Calculated properties

Q: What does a mean-field microkinetic model on optB88-vdW//rev-vdW-DF2 (worse than guessing on published processes) give for thermal ALD of Rh on Rh(111) from RhH(CO)4, then O2, then CH3OH (doses: 10 Pa for 2 s then 100 Pa for 10 s then 100 Pa for 10 s, with 5 s purges) (remark: this model missed its lab check; the model has no sink for the precursor's carbon, so any that stays limits growth)?
A: The lower bound of the atomic layer deposition temperature window, scanned over 50–400 °C is 50 °C.

Q: What does a mean-field microkinetic model on RPBE//rev-vdW-DF2 (worse than guessing on published processes) give for thermal ALD of ruthenium films on the (10-15) surface of ruthenium by successive exposures to (η5-C5H5)Ru(CO)2(C2H5), O<sub>2</sub> and H<sub>2</sub> (doses: 10 Pa for 2 s then 100 Pa for 10 s then 100 Pa for 10 s, with 5 s purges) (remark: this model missed its lab check; every site acts as a step edge in the model; the precursor already loosens a ligand as it lands; the model has no sink for the precursor's carbon, so any that stays limits growth)?
A: The lower bound of the atomic layer deposition temperature window, scanned over 50–400 °C is 150 °C.

Q: What does a mean-field microkinetic model on optB88-vdW//rev-vdW-DF2 (worse than guessing on published processes) give for thermal atomic layer deposition of iridium on Ir(211) from the CpIr(CO)₂ precursor and N<sub>2</sub>H<sub>4</sub> co-reactant (doses: 10 Pa for 2 s then 100 Pa for 10 s, with 5 s purges) (remark: this model missed its lab check; every site acts as a step edge in the model; the precursor already loosens a ligand as it lands; the model has no sink for the precursor's carbon, so any that stays limits growth)?
A: The lower bound of the atomic layer deposition temperature window, scanned over 50–400 °C is 325 °C.

Task: estimate the a mean-field microkinetic model on optB88-vdW//rev-vdW-DF2 (worse than guessing on published processes) result for thermal atomic layer deposition of Mo on Mo(111) from MoCl<sub>4</sub> and H<sub>2</sub>, with MoCl<sub>4</sub> dosed first (doses: 10 Pa for 2 s then 100 Pa for 10 s, with 5 s purges) (remark: this model missed its lab check).
Answer: lower bound of the atomic layer deposition temperature window, scanned over 50–400 °C 250 °C and upper temperature limit of the ALD window (scanned from 50 to 400 °C) 400 °C